First-principles data

bixbyite scandia, complex formed by the H interstitial and a N substitutional on O, charge state 0, C1 symmetry by r²SCAN => hydrogen–nitrogen bond distance in the defect center 1.027 Å, H···A distance (A = nearest acceptor faced by the defect H, here O) 1.928 Å, total spin moment m_spin 0 Bohr magnetons